First-principles data

Compound, Space group, System, Functional, Remark, Result
YCoSi, P4/nmm, -, PBEsol, -, average DOS within approximately ±0.2 eV of the Fermi level 0.975 states/eV per atom; Hill-averaged shear modulus GH 56.48 GPa; Young's modulus (Voigt–Reuss–Hill average) 143.1 GPa; elastic tensor component C11 196.2 GPa; elastic tensor component C12 59.13 GPa; elastic tensor component C13 81.37 GPa
Hf3TiS2Se6, P3m1, "Va_Hf^{0} center (site 1 of 3), 48-atom cell, from the pure elements", PBEsol, doubtful: it includes the strain energy of another functional's geometry, ΔEf 7.2 eV